Si3Ge (space group P-4m2) in which Bi replaces 2.08% of the Si atoms (7.5×10²⁰ cm⁻³) (ordered alloy, periodic array of neutral dopants, site beside 2 Si and 2 Ge, at the undoped r2SCAN lattice, site symmetry mm2) was studied in r2SCAN (remark: not checked against measurements; another form is close in energy, and other methods may prefer it; rough, as the carriers share unlike valleys), where its mean linear lattice strain if the cell were freed equals 0.361 %, its lattice strain along c if the cell were freed equals 0.443 %, its lattice strain perpendicular to c if the cell were freed equals 0.320 %, its linear lattice strain per dopant density equals 4.79 Å³ and its calculated change in the band gap from the dopants' lattice strain alone equals 0.018 eV.
Within r²SCAN ΔSCF on r²SCAN+rVV10 geometries, a Sn atom (in a molecule with no bond to the surface; bonded to 4 N) of intact adsorbed Sn(NMe2)4 on amorphous SiO2 with 4.1 OH per nm² (coverage 0.69 per nm²) (remark: its lab check passed, but had no case like this; one small patch, and a learned potential made the glass; the surface is metastable, as it has a lower form; its calibration, in a metal, may not carry over; at best metastable, as a reacted form is lower) is found to have a core-level Sn 3d5/2 binding energy (from the vacuum level of the adsorbate-free surface, calibrated to one measured line) of 492.40 eV.
An O atom (bonded to 2 In and 1 Ga; to 2 In, 1 Ga and 1 Zn without the defect; 3.29 Å from the defect) at an O vacancy (charge 0; the missing O was bonded to 1 In, 1 Ga and 1 Zn; nearest metals Zn at 1.3 Å, Ga at 2.0 Å, In at 2.4 Å, Ga at 3.2 Å and Ga at 3.5 Å) in amorphous InGaZnO4 (cooled at 270 K/ps) was studied in HSE06 on r²SCAN geometries (remark: such values missed their lab check; a learned potential made the glass), where its quadrupole coupling C_Q of ¹⁷O equals -3.45 MHz.
a stack of SiO2 on Si(001) (model 2) (interface 1) was studied in HSE06 (remark: one small model of the interface; this method missed its lab check), where its valence band offset (VBM of Si less that of amorphous SiO2) equals 3.76 eV and its conduction band offset (CBM of amorphous SiO2 less that of Si) equals 2.58 eV.
The H interstitial at the (10-10) IDB* inversion domain boundary in AlN in P6_3mc, hexagonal (charge +1) was studied in r2SCAN (remark: not checked against measurements), where its segregation energy (on the lowest site in the fault, negative if bound) equals -0.516 eV.
An interstitial Ir atom in monoclinic HfO2 (net spin 2 μB at charge +5 and 1 μB at charge +4) was studied in r2SCAN (remark: an unsure charge correction; one charge would lose its carrier to a band; the host also self-traps holes; such barriers missed their lab check, and real ones can be far lower), where its classical capture barrier from the configuration-coordinate curves (hole capture at charge +4) equals 0.49 eV.
Within ωB97M-V//ωB97X-D3(BJ), the gas-phase dissociative ionization e⁻ + PGMEA → CH3OCH2CH(O)CH3⁺ (rearranged) + CH3CO + 2 e⁻ (parent molecule: 1-methoxy-2-propyl acetate) is found to have a thermochemical threshold energy at 0 K of 9.82 eV.
Within HSE06, an interstitial N atom in 4H-SiC (4H polytype, charge 0, spin 1/2, about Cs symmetry, nucleus: Si with 4 C at 1.87 to 1.89 Å, 3.09 Å from the atom with the most spin) (remark: the isotropic part lacks core polarization) is found to have a principal ²⁹Si hyperfine value (smallest in size) of -7.77 MHz, a principal ²⁹Si hyperfine value (middle in size) of -7.98 MHz and a principal ²⁹Si hyperfine value (largest in size) of -9.95 MHz.
A Mo atom (in Cl2MoO; bonded to O and 2 Cl, and to 2 Ru of the surface) of the adsorbed product of the step MoO2Cl2 → MoOCl2* + O* on bare Ru(0001) (coverage 0.99 per nm²) was studied in PBEsol ΔSCF on r²SCAN+rVV10 geometries (remark: not checked against measurements; the product may have lower forms; less sure for a transition metal in a compound), where its core-level Mo 3d5/2 binding-energy shift (relative to Mo bonded to 2 O and 2 Cl in gaseous MoO2Cl2, after adding the adsorbate-free surface's work function) equals -5.09 eV.
The reaction Ru(EtCp)2 → C14H17Ru* + H* (by C-H scission; Ru(EtCp)2 = bis(ethylcyclopentadienyl)ruthenium) on bare molybdenum(110) (1.12 nm² cell) was studied in RPBE//r²SCAN+rVV10 (remark: not checked against measurements), where its reaction energy (from the separated reactants to the adsorbed products, with the surface annealed) equals -1.05 eV.
Within rev-vdW-DF2, inward diffusion of H at the Cu(100) surface (1.7 H atoms/nm², from its most stable site up to 2.15 Å deep to that 2.15 to 4.3 Å deep) is found to have an overall barrier (without zero-point energy) of 0.23 eV, a zero-point correction to the barrier of 0.04 eV and a rate prefactor (300 °C) of 7.2e+12 s⁻¹.
Within ωB97M-V/SMD//B3LYP-D4, the first transition state in the aqueous cleavage of the Si-N bond of Si(NH2)3-NHSiH3 (a cluster model of silicon nitride) by HF with acetic acid (3 further explicit waters, etchant at 1 mol/L, its parts already together, associative path; at this point: Si-F forms) is found to have a Si-N Wiberg bond order (bond to the leaving group) of 0.83, an intrinsic atomic orbital charge on the central Si of 1.76 e, an intrinsic atomic orbital charge on the leaving N of -1.17 e and a Si-F Wiberg bond order (forming bond) of 0.14.